HSE run on Rb4Li2BiSb [Amm2], uniaxial strain ∥ [001]: -1.5% finished: unit-cell edge length a = 6.623 Å, b = 11.19 Å, lattice parameter c = 8.721 Å, ρ = 3.529 g/cm3, average nearest-neighbor distance = 3.222 Å, shortest bond length from Sb to its first coordination sphere = 2.673 Å
SevenNet-l3i5 (machine-learned potential) run on Cd2Y6Ga3Si [I4mm] finished: lowest zone-centre optic mode frequency (negative when imaginary) = 51.49 cm^-1